[r2SCAN] MgCuAu4Zn2 [R-3m]: Fermi-level DOS projected onto Cu 3d orbitals (per eV per Cu atom) = 0.11, Fermi-level DOS projected onto Au 5d orbitals (per eV per Au atom) = 0.057, Fermi-level DOS projected onto Zn 3d orbitals (per eV per Zn atom) = 0.005
[r2SCAN] BaLa₃Au₄ [Pm, #6]: Fermi-level DOS projected onto Ba 5d orbitals (per eV per Ba atom) = 0.93, Fermi-level DOS projected onto La 5d orbitals (per eV per La atom) = 1.33, Fermi-level DOS projected onto La 4f orbitals (per eV per La atom) = 0.15, Fermi-level DOS projected onto Au 5d orbitals (per eV per Au atom) = 0.058
[r2SCAN] La2IrSn2 [C2/m]: Fermi-level DOS projected onto La 5d orbitals (per eV per La atom) = 0.42, Fermi-level DOS projected onto La 4f orbitals (per eV per La atom) = 0.068, Fermi-level DOS projected onto Ir 5d orbitals (per eV per Ir atom) = 0.33, Fermi-level DOS projected onto Sn 5s orbitals (per eV per Sn atom) = 0.019, Fermi-level DOS projected onto Sn 5p orbitals (per eV per Sn atom) = 0.37
[r2SCAN] Sr₂ScRh₄Sb₃ [P4̄m2, #115]: Fermi-level DOS projected onto Sr 4d orbitals (per eV per Sr atom) = 0.35, Fermi-level DOS projected onto Sc 3d orbitals (per eV per Sc atom) = 0.51, Fermi-level DOS projected onto Rh 4d orbitals (per eV per Rh atom) = 0.46, Fermi-level DOS projected onto Sb 5s orbitals (per eV per Sb atom) = 0.022, Fermi-level DOS projected onto Sb 5p orbitals (per eV per Sb atom) = 0.37
[r2SCAN] Nb2Rh2Pd [C2/m]: Fermi-level DOS projected onto Nb 4d orbitals (per eV per Nb atom) = 1.10, Fermi-level DOS projected onto Rh 4d orbitals (per eV per Rh atom) = 0.50, Fermi-level DOS projected onto Pd 4d orbitals (per eV per Pd atom) = 0.39
[r2SCAN] Y₆Se₃S₂ [C2/m, #12]: Fermi-level DOS projected onto Y 4d orbitals (per eV per Y atom) = 0.68, Fermi-level DOS projected onto Se 4p orbitals (per eV per Se atom) = 0.066, Fermi-level DOS projected onto S 3p orbitals (per eV per S atom) = 0.065
[r2SCAN] L12 ZrPt₃ [Pm3̄m, #221]: Fermi-level DOS projected onto Zr 4d orbitals (per eV per Zr atom) = 0.22, Fermi-level DOS projected onto Pt 5d orbitals (per eV per Pt atom) = 0.031
[r2SCAN] Ag₃Al₇ [P1̄, #2]: Fermi-level DOS projected onto Ag 4d orbitals (per eV per Ag atom) = 0.063, Fermi-level DOS projected onto Al 3p orbitals (per eV per Al atom) = 0.25
[r2SCAN] ordered Sn₀.₂Ge₀.₈Se [C2/m, #12]: Fermi-level DOS projected onto Sn 5s orbitals (per eV per Sn atom) = 0.00, Fermi-level DOS projected onto Sn 5p orbitals (per eV per Sn atom) = 0.003, Fermi-level DOS projected onto Ge 4s orbitals (per eV per Ge atom) = 0.00, Fermi-level DOS projected onto Ge 4p orbitals (per eV per Ge atom) = 0.002, Fermi-level DOS projected onto Se 4p orbitals (per eV per Se atom) = 0.001
[r2SCAN] CaFeAuP [P4/nmm, #129]: Fermi-level DOS projected onto Ca 3d orbitals (per eV per Ca atom) = 0.28, Fermi-level DOS projected onto Fe 3d orbitals (per eV per Fe atom) = 0.62, Fermi-level DOS projected onto Au 5d orbitals (per eV per Au atom) = 0.049, Fermi-level DOS projected onto P 3p orbitals (per eV per P atom) = 0.12
[r2SCAN] Pd₅PtSb₂ [Pbam, #55]: Fermi-level DOS projected onto Pd 4d orbitals (per eV per Pd atom) = 0.65, Fermi-level DOS projected onto Pt 5d orbitals (per eV per Pt atom) = 0.59, Fermi-level DOS projected onto Sb 5s orbitals (per eV per Sb atom) = 0.059, Fermi-level DOS projected onto Sb 5p orbitals (per eV per Sb atom) = 0.94
[r2SCAN+rVV10] Sn₄AsTe₃ [P4/mmm, #123]: Fermi-level DOS projected onto Sn 5s orbitals (per eV per Sn atom) = 0.16, Fermi-level DOS projected onto Sn 5p orbitals (per eV per Sn atom) = 0.18, Fermi-level DOS projected onto As 4s orbitals (per eV per As atom) = 0.031, Fermi-level DOS projected onto As 4p orbitals (per eV per As atom) = 0.66, Fermi-level DOS projected onto Te 5s orbitals (per eV per Te atom) = 0.020, Fermi-level DOS projected onto Te 5p orbitals (per eV per Te atom) = 0.31
[r2SCAN] Co₅As₂ [P6₃cm, #185]: Fermi-level DOS projected onto Co 3d orbitals (per eV per Co atom) = 0.77, Fermi-level DOS projected onto As 4s orbitals (per eV per As atom) = 0.031, Fermi-level DOS projected onto As 4p orbitals (per eV per As atom) = 0.18
[r2SCAN] CaZn₂In₂ [I4/mmm, #139]: Fermi-level DOS projected onto Ca 3d orbitals (per eV per Ca atom) = 0.39, Fermi-level DOS projected onto Zn 3d orbitals (per eV per Zn atom) = 0.008, Fermi-level DOS projected onto In 5s orbitals (per eV per In atom) = 0.056, Fermi-level DOS projected onto In 5p orbitals (per eV per In atom) = 0.40
[r2SCAN] CrPt₂Sn₄ [R3̄m, #166]: Fermi-level DOS projected onto Cr 3d orbitals (per eV per Cr atom) = 0.49, Fermi-level DOS projected onto Pt 5d orbitals (per eV per Pt atom) = 0.15, Fermi-level DOS projected onto Sn 5s orbitals (per eV per Sn atom) = 0.049, Fermi-level DOS projected onto Sn 5p orbitals (per eV per Sn atom) = 0.30
[r2SCAN] TaNb₄Sb₄ [I4/m, #87]: Fermi-level DOS projected onto Ta 5d orbitals (per eV per Ta atom) = 0.35, Fermi-level DOS projected onto Nb 4d orbitals (per eV per Nb atom) = 0.71, Fermi-level DOS projected onto Sb 5s orbitals (per eV per Sb atom) = 0.014, Fermi-level DOS projected onto Sb 5p orbitals (per eV per Sb atom) = 0.11